Computed values

| crystal | symmetry | case | functional | surface energy [J/m²] |
|---|---|---|---|---|
| Al<sub>3</sub>Cu<sub>2</sub>Ni (10-10) | #164 | t<sub>film</sub> = 10.7 Å | PET-OMat-S (machine-learned potential) | 1.34 |
| NbTa<sub>2</sub>Ge<sub>6</sub> (001) | #21 | t<sub>film</sub> = 6.8 Å | PET-OMAD-S (machine-learned potential) | 1.81 |